Simulation summary

Within DFT-r2SCAN, a Zn atom (bonded to 4 O; 2.33 Å from the defect) at interstitial H (charge +1; as a hydroxyl; nearest metals Zn at 2.3 Å, Zn at 2.5 Å, Zn at 2.5 Å, Zn at 2.5 Å and In at 2.6 Å) in amorphous In-Zn oxide (In:Zn = 1:3) (remark: not checked against measurements; a learned potential made the glass; without the cell's charged background, about 0.2 eV higher per unit of positive charge; with the core hole its sign may differ) is found to have a Zn 1s binding energy shift in the initial-state approximation, relative to the Zn mean in the pristine film of 0.21 eV and a Zn 1s BE shift (initial state only, same atom, defective minus pristine) of 0.59 eV.